DFT results

compound & case & functional & remark & result \\
\hline
clean GaN(10-10), strained by −3.0% in its plane & neutral In atom on Ga's site, 1.24 nm² cell & ωB97M-V//r2SCAN+rVV10 & r2SCAN+rVV10 missed its lab check & segregation energy from the sixth atomic layer to the top atomic layer (negative if favourable) -0.33 eV; segregation energy from the sixth atomic layer to the second atomic layer (negative if favourable) 0.06 eV; segregation energy from the sixth atomic layer to the third atomic layer (negative if favourable) -0.10 eV; segregation energy from the sixth atomic layer to the fourth atomic layer (negative if favourable) -0.01 eV \\
gas-phase reaction GaH2(OiPr) → GaH(OiPr) + H & - & a collision-limit estimate on CCSD(T)//PBE0-D3(BJ) & not checked against measurements & log10 of an upper bound on the high-pressure rate constant in s⁻¹ (200 °C) -20.8; log10 of an upper bound on the high-pressure rate constant in s⁻¹ (300 °C) -14.3; log10 of an upper bound on the high-pressure rate constant in s⁻¹ (400 °C) -9.7 \\